First-principles data

compound	space group	system	theory	remark	result	measured
CoGe	Pnma	-	vdW-DF-cx	-	average DOS within approximately ±0.2 eV of the Fermi level 0.797 states/eV per atom	-
AuCu5	-	(10-10) film, about 12 Å thick ({11-20} on the underlying hexagonal axes), with Ni for the outermost Cu	PBEsol	-	average DOS within approximately ±0.2 eV of the Fermi level 0.756 states/eV per atom; spin polarization P close to the Fermi level -32.56 %; largest local magnetic moment (spin contribution) 0.297 μB	-
Ti2Pt3Cu3	R32	-	r²SCAN+rVV10	-	average DOS within approximately ±0.2 eV of the Fermi level 0.398 states/eV per atom	-
TiNb4C4	I4/m	(001) face, 4.4 Å film	vdW-DF3-opt1	-	average DOS within approximately ±0.2 eV of the Fermi level 0.551 states/eV per atom	-
Mg6In2N	Fm-3m	(111) face, 15.3 Å film	r2SCAN	-	average DOS within approximately ±0.2 eV of the Fermi level 0.415 states/eV per atom	-
IrCu3	P4/nmm	-	SG4	-	average DOS within approximately ±0.2 eV of the Fermi level 0.437 states/eV per atom	-
Mg5Ni	P4/mmm	(110) surface, 8.8 Å film	TASK	-	average DOS within approximately ±0.2 eV of the Fermi level 0.440 states/eV per atom	-
LaIrSn3	I4mm	(100) face, 11.9 Å film	optPBE-vdW	-	average DOS within approximately ±0.2 eV of the Fermi level 0.409 states/eV per atom	-
Bi3AsSe2	C2/c	(010) face, 20.7 Å film	r2SCAN	-	average DOS within approximately ±0.2 eV of the Fermi level 0.490 states/eV per atom	-
Nb3W2Mo4	P-3m1	(10-10) face, 7.8 Å film	r²SCAN+SOC	-	average DOS within approximately ±0.2 eV of the Fermi level 0.831 states/eV per atom	-
CaRhSb2	P4/nmm	(100) surface, 4.3 Å film	PBEsol	doubtful	average DOS within approximately ±0.2 eV of the Fermi level 0.843 states/eV per atom	-
Rh3Cu	R-3m	(11-20) face, 13.3 Å film	PBEsol	-	average DOS within approximately ±0.2 eV of the Fermi level 1.345 states/eV per atom	-
L12 Fe3Ga	-	-	HSE06	-	average DOS within approximately ±0.2 eV of the Fermi level 0.444 states/eV per atom; spin polarization P close to the Fermi level -46.21 %; largest local magnetic moment (spin contribution) 2.916 μB	Fe3Ga (Fm-3m): ordered moment 1.5 μB (for Fe, 298 K, site A)
Mg4IrCu2	-	(0001) film, about 14 Å thick (on the ordered crystal's own axes), with In for the outermost Mg	WC	-	average DOS within approximately ±0.2 eV of the Fermi level 0.453 states/eV per atom	-
La5Ag4Sn	P4/mmm	(101) face, 14.6 Å film	HSE06	-	average DOS within approximately ±0.2 eV of the Fermi level 0.689 states/eV per atom	-
CaScZnGa	F-43m	(110) face, 9.7 Å film	r2SCAN	-	average DOS within approximately ±0.2 eV of the Fermi level 0.613 states/eV per atom	-
TaNiGa	P-6m2	(11-20) face, 4.1 Å film	r2SCAN	-	average DOS within approximately ±0.2 eV of the Fermi level 0.850 states/eV per atom	-
La3Pt3P2	-	slab cut parallel to the (001) plane, about 8 Å thick (on the ordered crystal's own axes)	PBEsol	-	average DOS within approximately ±0.2 eV of the Fermi level 0.657 states/eV per atom	-
La3Cu2Zn7	C2/m	(100) face, 13.2 Å film	HSE12s	-	average DOS within approximately ±0.2 eV of the Fermi level 0.502 states/eV per atom	-
W5Ir4Ni	P4/mmm	(110) face, 3.9 Å film	r2SCAN	doubtful	average DOS within approximately ±0.2 eV of the Fermi level 0.812 states/eV per atom	-
Mg5LaY2	I4/mmm	(100) face, 10.6 Å film	PBEsol	-	average DOS within approximately ±0.2 eV of the Fermi level 1.159 states/eV per atom	-
FeIr8	I4/mmm	-	PBEsol	-	average DOS within approximately ±0.2 eV of the Fermi level 0.928 states/eV per atom; spin polarization P close to the Fermi level 7.95 %; polycrystalline shear modulus in the Voigt-Reuss-Hill approximation 227.0 GPa; Hill-averaged Young's modulus 561.3 GPa; c11 685.4 GPa; c12 143.9 GPa	-
FeCo7	P-6m2	(11-20) face, 3.7 Å film	r2SCAN	doubtful: the cells may differ in a second way, such as a distortion that only some of them made, so their differences needn't come from the stated change	average DOS within approximately ±0.2 eV of the Fermi level 0.833 states/eV per atom	-
Ta4Co5	-	(100) film, about 12 Å thick ({110} on the underlying cubic axes), with Ni for the outermost Co	PBEsol	-	average DOS within approximately ±0.2 eV of the Fermi level 1.084 states/eV per atom	-